Computed values

[DFT (PBE)] cubic Ta-Ti compound TaTi(110) slab (#221), 6.9 Å thick film: ⟨d_NN⟩ = 2.740 Å, vertical distance between the film's topmost and bottommost nuclei = 4.472 Å, closest atom–atom distance = 2.710 Å
[DFT (PBEsol)] monoclinic Hg2SSe(010) slab (#8), 10.6 Å thick film: ⟨d_NN⟩ = 2.528 Å, vertical distance between the film's topmost and bottommost nuclei = 8.955 Å, closest atom–atom distance = 2.381 Å
[DFT (PBE)] NbC (niobium carbide), (0001) slab, thickness of about 9 Å, with substitution of the outermost Nb by In: ⟨d_NN⟩ = 2.156 Å, thickness between the outermost atoms = 7.448 Å, nearest-neighbor distance between a substituted site and the rest of the film = 2.171 Å
[DFT (PBE)] trigonal YAl3N4 (yttrium aluminum nitride) (#156), (11-20) surface, 6.5 Å thick film: ⟨d_NN⟩ = 1.890 Å, vertical distance between the film's topmost and bottommost nuclei = 5.723 Å, closest atom–atom distance = 1.805 Å
[r2SCAN meta-GGA] hexagonal ScIn3C3 (scandium indium carbide) (#187), (11-20) surface, 5.7 Å thick film: ⟨d_NN⟩ = 2.147 Å, vertical distance between the film's topmost and bottommost nuclei = 4.135 Å, closest atom–atom distance = 2.075 Å
[DFT (PBEsol)] tetragonal GeSiO4(100) slab (#113), 4.3 Å thick film: ⟨d_NN⟩ = 1.743 Å, vertical distance between the film's topmost and bottommost nuclei = 4.026 Å, closest atom–atom distance = 1.705 Å
[DFT (PBEsol)] Cu-Al compound Cu2Al3, (0001) slab, thickness of about 10 Å, with substitution of the outermost Al by Ir: ⟨d_NN⟩ = 2.422 Å, thickness between the outermost atoms = 8.601 Å, nearest-neighbor distance between a substituted site and the rest of the film = 2.424 Å
[r2SCAN+D3(BJ)] trigonal In2GaSeS3 (#156), two-dimensional (2D) nanosheet, thickness 1 layer: ⟨d_NN⟩ = 2.452 Å, thickness between the outermost atoms = 9.724 Å, lattice parameter a = 3.940 Å
[DFT (PBE)] rhombohedral GeSnC2(11-20) slab (#160), 3.4 Å thick film: ⟨d_NN⟩ = 1.757 Å, vertical distance between the film's topmost and bottommost nuclei = 2.419 Å, closest atom–atom distance = 1.316 Å
[PBE+D3(BJ)] NbSn2Se6 (C2/m), sheet, 2 layers: ⟨d_NN⟩ = 2.635 Å, thickness between the outermost atoms = 9.566 Å, mean interlayer distance = 5.991 Å
[DFT (PBE)] B2 CoFe(110) slab (#221), 6.0 Å thick film: ⟨d_NN⟩ = 2.429 Å, vertical distance between the film's topmost and bottommost nuclei = 4.037 Å, closest atom–atom distance = 2.392 Å
[DFT (PBEsol)] ZrWC2 (zirconium tungsten carbide), (11-20) slab, film thickness ~9 Å, plane indexed on the ordered lattice, V replacing the outermost W atoms: ⟨d_NN⟩ = 2.112 Å, thickness between the outermost atoms = 7.859 Å, nearest-neighbor distance between a substituted site and the rest of the film = 1.962 Å
[DFT (PBE)] orthorhombic PtPdSi2 (platinum palladium silicide) (#26), (010) surface, 12.2 Å thick film: ⟨d_NN⟩ = 2.417 Å, vertical distance between the film's topmost and bottommost nuclei = 10.93 Å, closest atom–atom distance = 2.382 Å
[DFT (PBE)] MnP-type NiGe(001) slab, 11.7 Å thick film: ⟨d_NN⟩ = 2.364 Å, vertical distance between the film's topmost and bottommost nuclei = 10.53 Å, closest atom–atom distance = 2.346 Å
[DFT (PBEsol)] rhombohedral Cd2SSe(11-20) slab (#160), 6.3 Å thick film: ⟨d_NN⟩ = 2.500 Å, vertical distance between the film's topmost and bottommost nuclei = 4.665 Å, closest atom–atom distance = 2.447 Å
[DFT (PBEsol)] Ni2GeSi (P21/m), (001) surface, 5.7 Å film: ⟨d_NN⟩ = 2.278 Å, vertical distance between the film's topmost and bottommost nuclei = 4.425 Å, closest atom–atom distance = 2.248 Å
[DFT (PBEsol)] alpha-quartz SiO2 (P3121), (0001) surface, 9.1 Å film: ⟨d_NN⟩ = 1.593 Å, vertical distance between the film's topmost and bottommost nuclei = 8.159 Å, closest atom–atom distance = 1.521 Å
[DFT (PBE)] rock-salt HfN(001) slab (#225), 6.8 Å thick film: ⟨d_NN⟩ = 2.210 Å, vertical distance between the film's topmost and bottommost nuclei = 4.740 Å, closest atom–atom distance = 2.138 Å
[DFT (PBE)] orthorhombic Sc2Ta2GaAs (scandium tantalum gallium arsenide) (#22), (110) surface, 4.5 Å thick film: ⟨d_NN⟩ = 2.718 Å, vertical distance between the film's topmost and bottommost nuclei = 3.271 Å, closest atom–atom distance = 2.648 Å
[DFT (PBE)] PdAuSn8 (C222), (010) surface, 17.7 Å film: ⟨d_NN⟩ = 2.816 Å, vertical distance between the film's topmost and bottommost nuclei = 14.52 Å, closest atom–atom distance = 2.769 Å
[DFT-LDA] rhombohedral Ga4AlP5 (gallium aluminum phosphide) (#160), (11-20) surface, 5.7 Å thick film: ⟨d_NN⟩ = 2.319 Å, vertical distance between the film's topmost and bottommost nuclei = 4.235 Å, closest atom–atom distance = 2.299 Å
[DFT (PBEsol)] orthorhombic Ga2AlAsSb2(100) slab (#44), 8.5 Å thick film: ⟨d_NN⟩ = 2.550 Å, vertical distance between the film's topmost and bottommost nuclei = 7.023 Å, closest atom–atom distance = 2.435 Å
[r2SCAN meta-GGA] rhombohedral YAlO3 (yttrium aluminum oxide) (#167), (11-20) surface, 5.3 Å thick film: ⟨d_NN⟩ = 1.911 Å, vertical distance between the film's topmost and bottommost nuclei = 4.465 Å, closest atom–atom distance = 1.803 Å
[DFT (PBE)] alpha-Al2O3(0001) slab (#167), 8.7 Å thick film: ⟨d_NN⟩ = 1.807 Å, vertical distance between the film's topmost and bottommost nuclei = 6.758 Å, closest atom–atom distance = 1.704 Å
[DFT (PBE)] hexagonal Co-Cu compound CoCu(11-20) slab (#187), 5.0 Å thick film: ⟨d_NN⟩ = 2.384 Å, vertical distance between the film's topmost and bottommost nuclei = 3.699 Å, closest atom–atom distance = 2.332 Å
[DFT (PBEsol)] tetragonal Mn2CdSi (manganese cadmium silicide) (#123), (110) surface, 3.9 Å thick film: ⟨d_NN⟩ = 2.521 Å, vertical distance between the film's topmost and bottommost nuclei = 2.404 Å, closest atom–atom distance = 2.403 Å
[DFT (PBEsol)] Au-Ag compound AuAg, (11-20) slab, thickness ≈ 9 Å, indexed as {110} in the underlying cubic cell, Zn substituted for the outermost Ag: ⟨d_NN⟩ = 2.715 Å, thickness between the outermost atoms = 6.901 Å, nearest-neighbor distance between a substituted site and the rest of the film = 2.669 Å
[DFT-LDA] Au(111) slab, 4.7 Å thick film: ⟨d_NN⟩ = 2.866 Å, vertical distance between the film's topmost and bottommost nuclei = 2.376 Å, closest atom–atom distance = 2.866 Å
[r2SCAN meta-GGA] trigonal MgZnO2 (magnesium zinc oxide) (#156), (11-20) surface, 8.2 Å thick film: ⟨d_NN⟩ = 1.923 Å, vertical distance between the film's topmost and bottommost nuclei = 6.554 Å, closest atom–atom distance = 1.870 Å
[DFT (PBEsol)] orthorhombic KMnFeAs2 (potassium manganese iron arsenide) (#67), (110) surface, 9.7 Å thick film: ⟨d_NN⟩ = 2.500 Å, vertical distance between the film's topmost and bottommost nuclei = 9.024 Å, closest atom–atom distance = 2.236 Å
[DFT (PBEsol)] Mo4GaSe8 (F-43m), (001) surface, 5.1 Å film: ⟨d_NN⟩ = 2.436 Å, vertical distance between the film's topmost and bottommost nuclei = 3.057 Å, closest atom–atom distance = 2.432 Å
[DFT (PBEsol)] monoclinic Mo-Fe-Al compound MoFeAl6(010) slab (#12), 9.1 Å thick film (remark: doubtful): ⟨d_NN⟩ = 2.550 Å, vertical distance between the film's topmost and bottommost nuclei = 7.853 Å, closest atom–atom distance = 2.361 Å